{"formula": "single Pb atom adsorbed on Ir(111)", "xc": "r2SCAN+rVV10", "nearest-neighbor Ir distance at the lowest-energy site [angstrom]": 2.80, "height h at the preferred adsorption site, above the top atom of the clean surface [angstrom]": 2.33, "Bader charge in the most favourable adsorption site [e]": 0.64, "adatom local spin magnetic moment, magnitude, by Hirshfeld analysis at the energetically most favorable site [μ_B]": 0.00, "energy of the hcp hollow relative to the fcc hollow [eV]": 0.013}
{"formula": "Si2N2O", "sg": "Cmc21", "case": "vanadium (V, which isn't a vacancy) on Si's site, charge -2, spin 3/2, about C1 symmetry", "xc": "PBEsol on HSE06 geometries", "total spin population on the N atoms [electrons]": 0.27, "total spin population on the O atoms [electrons]": 0.09, "total spin population on the Si atoms [electrons]": 0.16, "total spin population on the V atoms [electrons]": 2.47}
{"formula": "monoclinic HfO2", "sg": "P21/c", "case": "Nb on Hf's site, charge 0, spin 1/2, about C1 symmetry, nucleus: Hf with 7 O at 2.03 to 2.26 Å, 3.28 Å from the atom with the most spin", "xc": "r2SCAN on HSE06 geometries", "remark": "hardly checked against measurements for such a metal; the isotropic part lacks core polarization", "Hf-177 isotropic HFCC [MHz]": 6.68, "dipolar ¹⁷⁷Hf hyperfine coupling constant T (A∥ = a_iso + 2T) [MHz]": 0.26}
{"formula": "β-Ga2O3", "sg": "C2/m", "case": "Li on Ga's site next to Si on Ga's site, charge 0, spin 1/2, on the Ga site with 4 O at a mean 1.84 Å and the Ga site with 4 O at a mean 1.84 Å, about C1 symmetry, nucleus: Li with 4 O at 1.86 to 1.99 Å, part of the defect, 1.99 Å from the atom with the most spin", "xc": "HSE06", "contact hyperfine coupling to the lithium-7 nucleus [MHz]": -3.00, "lithium-7 axial hyperfine parameter (A∥ − a_iso)/2 [MHz]": 2.69, "⁷Li quadrupolar coupling constant C_Q [MHz]": 0.21, "asymmetry parameter η": 0.87, "spin density integrated over the atom's Voronoi cell [electrons]": -0.004, "p contribution to the site's PAW-sphere spin magnetisation [electrons]": -0.001}